First-principles data

Compound & Symmetry & Case & Functional & Remark & Result \\
\hline
the aqueous cleavage of the Si-N bond of SiF3-NHSiH3 (a cluster model of silicon nitride) by OH⁻ & - & 1 further explicit water, etchant at 1 mol/L, associative path & ωB97M-V/SMD//B3LYP-D4 & this method missed its lab check; the change with temperature is unreliable; with so few waters the barrier may be far off; ωB97M-V's Si-N barriers are far below those from measured etch rates & Gibbs free energy of activation ΔG‡ at 80 °C for the greatest climb from the reactants or any previously reached minimum 76.4 kJ/mol; log₁₀(k$_{TST}$/s⁻¹) per bond (80 °C, [etchant] = 1 M) 1.6 \\
W & #229 & randomly placed Ar atoms on W sites, 3.0 for every 100 atomic sites of the perfect crystal & PBEsol & - & typical nearest-neighbor distance d(Ar–Ar) 5.20 angstrom; typical nearest-neighbor distance from Ar to W 2.65 angstrom; typical nearest-neighbor distance d(W–W) 2.70 angstrom \\
chlorinated rutile TiO2(110), with 2.6 terminal Cl and 2.6 bridging Cl per nm² & - & recoil ejection of Cl from the surface, 4.646 eV Cl recoil perpendicular to and away from the surface, outermost site, 1 Cl–Ti surface bond, cell area 1.15 nm², 0 K, one run & r2SCAN molecular dynamics & - & elevation of Cl relative to its starting height at an elapsed time of 10.49 fs 0.51 angstrom; elevation of Cl relative to its starting height at an elapsed time of 23.58 fs 1.04 angstrom; elevation of Cl relative to its starting height at an elapsed time of 40.05 fs 1.56 angstrom; elevation of Cl relative to its starting height at an elapsed time of 58.05 fs 2.02 angstrom; elevation of Cl relative to its starting height at an elapsed time of 82.05 fs 2.51 angstrom \\
In-Ga-Zn oxide (amorphous, 1:1:2 metal atomic ratio) & - & In atom (bonded to 6 O at 2.07 to 2.39 Å), defect-free, melt-quenched sample 7 & HSE06 on r2SCAN geometries & such values missed their lab check, which had only other elements; a learned potential made the glass & ¹¹⁵In NQCC (C_Q) -295 MHz \\
the reaction Rh(C2H4)2Cp(g) + 5 HCOOH(g) → Rh(s) + 2 C2H4(g) + 10 CO(g) + 15/2 H2(g) & - & - & ωB97M(2) with measured sublimation enthalpies & the same calculation in ωB97M-V missed its lab check & enthalpy change of the reaction at 298 K 7.35 eV \\
W adatom on pseudomorphic 2 ML Mo/Ru(0001) & - & - & transition-state theory on PBEsol & not checked against measurements; the adatom is partly embedded, or the surface buckles under it; the added element's arrangement is assumed; the prefactor is assumed, and may be tenfold off & rate constant k$_{hop}$(25 °C) per path, easiest direction 3.1e+06 s⁻¹; rate constant k$_{hop}$(100 °C) per path, easiest direction 7.1e+07 s⁻¹; rate constant k$_{hop}$(250 °C) per path, easiest direction 2.8e+09 s⁻¹; rate constant k$_{hop}$(400 °C) per path, easiest direction 2.3e+10 s⁻¹ \\
wurtzite GaN & P63mc & Cd on Ga's site, charge 0, spin 1/2, about Cs symmetry, nucleus: Ga with 4 N at 1.94 to 1.95 Å, 1.95 Å from the atom with the most spin & r2SCAN on HSE06 geometries & the isotropic part lacks core polarization; in a test radical the isotropic part was over 25% off the all-electron value & A$_{iso}$(⁶⁹Ga) -70.8 MHz; b(⁶⁹Ga) (axial hf term, A∥ = a + 2b) 1.55 MHz \\
HI adsorbed on the Cl-precovered (4.8 nm⁻²), Si-terminated (112) surface of tetragonal WSi$_2$ & - & lateral cell area: 1.24 nm² & rev-vdW-DF2 & this method missed its lab check on clean surfaces; an adsorbed state may be short-lived & change in adsorption energy relative to the clean surface (positive = weaker binding) 0.16 eV \\
gas-phase formation of In(CH$_3$)(OH)$_2$ and CH$_4$ from In(CH$_3$)$_2$(OH) and H$_2$O by protonolysis & - & - & transition-state theory with Eckart tunneling on PBE0-D3(BJ)//ωB97X-D3(BJ) & the same calculation in ωB97M-V missed its lab check on rates & base-10 logarithm of the limiting high-pressure rate constant k$_∞$ in cm³ molecule⁻¹ s⁻¹ at 100 °C -20.8; base-10 logarithm of the limiting high-pressure rate constant k$_∞$ in cm³ molecule⁻¹ s⁻¹ at 200 °C -19.4; base-10 logarithm of the limiting high-pressure rate constant k$_∞$ in cm³ molecule⁻¹ s⁻¹ at 300 °C -18.4; base-10 logarithm of the limiting high-pressure rate constant k$_∞$ in cm³ molecule⁻¹ s⁻¹ at 400 °C -17.6 \\
peracetic acid oxidation of the Ge–Ge bond of the Ge model cluster Ge(OH)$_2$F–GeH$_3$ in water & - & reactants plus 3 explicit H2O, etchant conc. 1 M, multistep oxidative route & ωB97M-V/C-PCM//B3LYP-D4 & this method missed its lab check; probably too high, as this functional overestimates saddles with a long O-O bond; ωB97M-V's barriers for Ge and SiGe are far above those from measured etch rates & Gibbs free energy of activation ΔG‡ at 25 °C for the greatest climb from the reactants or any previously reached minimum 100.8 kJ/mol; log₁₀(k$_{TST}$/s⁻¹) per bond (25 °C, [etchant] = 1 M) -4.9 \\
4H-SiC & #186 & complex of a silicon-on-carbon antisite and an interstitial oxygen atom, k configuration on the C sublattice, M(q = +1) = 1 μ_B, M(q = 0) = 0 μ_B & HISS & one charge is never the lowest (negative U) & ΔQ in the one-dimensional configuration coordinate diagram (+1/0) 2.09 amu^½ Å; largest atomic displacement between the +1 and 0 charge states 0.22 angstrom \\
ordered Hf$_{0.5}$Zr$_{0.5}$O$_2$ & #7 & complex of substitutional nitrogen on the oxygen site and substitutional yttrium on the zirconium site, ordered alloy, ground-state structure in each charge state & r2SCAN & not checked against measurements & relaxation volume in charge state +2 with the Fermi level at the valence band maximum 11.8 Å^3; trace of the relaxation volume tensor for q = +2, E$_F$ at the CBM 16.0 Å^3; sensitivity of the defect formation energy to biaxial tensile strain in the (001) plane, charge state +2, electron chemical potential at the VBM -240 meV/%; strain sensitivity of the charged-state formation energy at the VBM, q = +2, uniaxial tensile stress along [100], signed per unit tensile strain -43 meV/% \\